Simulation summary

amorphous In-Zn oxide (In:Zn = 5:1), Zn atom (neighbours O at 1.93, 1.98, 1.98 and 2.11 Å; nearest metal Zn at 3.15 Å; 4.17 Å from the defect) at interstitial H (charge 0; as H on metal; nearest metals Zn at 1.8 Å, In at 2.2 Å, In at 2.8 Å, In at 3.0 Å and Zn at 3.1 Å)
functional: r²SCAN
remark: a learned potential made the glass; the structure isn't a minimum in HSE06; the isotropic part lacks core polarization; this form is never the stable one in HSE06
isotropic ⁶⁷Zn hyperfine coupling constant: -13.9 MHz
principal ⁶⁷Zn HFCC (smallest in magnitude): -6.7 MHz
⁶⁷Zn hyperfine tensor eigenvalue of second-largest magnitude: -17.0 MHz
largest-magnitude principal component of the zinc-67 hyperfine interaction: -18.1 MHz